Computed values

Calculations on Sr₂WO₅ [C2/c, #15] (+2.4% biaxial strain in the (001) plane, other dimensions held) with HSE06 yield an ω_max(Γ) of the simulation cell of 924.4 1/cm, an E(ε) − E(0) of 8.101 meV atom⁻¹ and an average in-plane stress (σxx + σyy)/2 (tensile > 0) of 4.027 GPa.

With PET-OMat-S (machine-learned potential), we obtain for La₈AgAuAl₂ [I4/mmm, #139] (remark: doubtful: the cells may differ in a second way, such as a distortion that only some of them made, so their differences needn't come from the stated change) an ω_max(Γ) of the simulation cell of 212.5 1/cm.

With r2SCAN, we obtain for HgTlInSnI₄ [Cm, #8] an ω_max(Γ) of the simulation cell of 105.7 1/cm and a HgTl₂SnI₄–HgIn₂SnI₄ mixing energy (C2/m endmembers as reference) of -0.293 meV atom⁻¹.

With MACE-MPA-0 (machine-learned potential), we obtain for Li₂CdSnSe₄ [I4̄2m, #121] an ω_max(Γ) of the simulation cell of 336.8 1/cm.

With PET-OMat-S (machine-learned potential), we obtain for Rb₂TaF₄ [I4/mmm, #139] (on the lattice of Rb2VF4) an ω_max(Γ) of the simulation cell of 504.9 1/cm.

Calculations on Ta₃NiPt [Fmm2, #42] with EAM (force field) yield an ω_max(Γ) of the simulation cell of 192.9 1/cm and a Ta₃Ni₂–Ta₃Pt₂ mixing energy (I4/mmm endmembers as reference) of -23.50 meV atom⁻¹.

With r2SCAN, we obtain for Rb₂PdCd₂Cl₈ [C2/m, #12] an ω_max(Γ) of the simulation cell of 335.8 1/cm.

With HSE06, we obtain for CsKZnSiTe₄ [I222, #23] an ω_max(Γ) of the simulation cell of 367.6 1/cm and a Cs₂ZnSiTe₄–K₂ZnSiTe₄ mixing energy (I4̄2m endmembers as reference) of 8.504 meV atom⁻¹.

Calculations on Hg2AtBr3 [Cm] with r2SCAN+D3(BJ) yield an ω_max(Γ) of the simulation cell of 230.4 1/cm and a HgAt₂–HgBr₂ mixing energy (Cmc21 endmembers as reference) of 3.043 meV atom⁻¹.

Calculations on Ir₃P₃I₅Cl [P31m, #157] with vdW-DF2 yield an ω_max(Γ) of the simulation cell of 410.5 1/cm.

With PBEsol, we obtain for chalcopyrite AgAlSe2 [I-42d] an ω_max(Γ) of the simulation cell of 352.4 1/cm.

With r2SCAN, we obtain for NaPtPS₂O₂ [Ima2, #46] an ω_max(Γ) of the simulation cell of 1043 1/cm.